Simulation summary

Q: What does DFT (PBE) give for ZrSc₂PbO₆ [No. 14]?
A: The average electron effective mass is 0.58 mₑ.